DFT results

At the r2SCAN level, LiPd6Al in P4/mmm shows a density of 9.68 g/cm³, an energy above competing phases of 49 meV/atom, a cohesive energy of 4.14 eV/atom and a states at Fermi level of 0.96 per eV per atom.
At the r2SCAN+rVV10 level, Mo2SeS3 in P21/m shows a density of 5.41 g/cm³, an energy above competing phases of 3 meV/atom and a cohesive energy of 4.92 eV/atom.
At the r2SCAN+rVV10 level, LuCuAsO in P4/nmm shows a density of 8.82 g/cm³, an energy above competing phases of 48 meV/atom, a cohesive energy of 5.51 eV/atom and a states at Fermi level of 0.38 per eV per atom.
At the r2SCAN level, Zr2Zn3Al in Pmm2 shows a density of 6.52 g/cm³, an energy above competing phases of 12 meV/atom, a cohesive energy of 3.67 eV/atom and a states at Fermi level of 0.46 per eV per atom.